| Formula | System | Method | Remark | Energy separation of the Fermi level above the oxide valence band maximum [eV] |
|---|---|---|---|---|
| stack of monoclinic ZrO2(010) between TiN(001) electrodes | IF1 | DFT (r2SCAN) | one small model of the interface; the same calculation in HSE06 failed its lab check on electron barriers | 3.78 |
| stack of monoclinic HfO2(010) between TiN(001) electrodes | IF1 | DFT (r2SCAN) | one small model of the interface; the same calculation in HSE06 failed its lab check on electron barriers | 3.81 |